{"compound": "Tl4Ce3NpS8", "space_group": "No. 166", "method": "r2SCAN+rVV10", "mean Bader basin volume V_Bader of Tl [Å³]": 30.9, "mean Bader basin volume V_Bader of Ce [Å³]": 20.4, "mean Bader basin volume V_Bader of Np [Å³]": 21.2, "mean Bader basin volume V_Bader of S [Å³]": 30.0}
{"compound": "Dy3Ga5", "space_group": "No. 62", "method": "r²SCAN", "mean Bader basin volume V_Bader of Dy [Å³]": 17.9, "mean Bader basin volume V_Bader of Ga [Å³]": 22.6}
{"compound": "Ba2Au2Al", "space_group": "No. 12", "method": "r²SCAN", "mean Bader basin volume V_Bader of Ba [Å³]": 30.7, "mean Bader basin volume V_Bader of Au [Å³]": 38.8, "mean Bader basin volume V_Bader of Al [Å³]": 13.8}
{"compound": "Pt5Ag2ZnB2", "space_group": "No. 127", "method": "r²SCAN", "mean Bader basin volume V_Bader of Pt [Å³]": 17.2, "mean Bader basin volume V_Bader of Ag [Å³]": 14.6, "mean Bader basin volume V_Bader of Zn [Å³]": 10.7, "mean Bader basin volume V_Bader of B [Å³]": 6.1}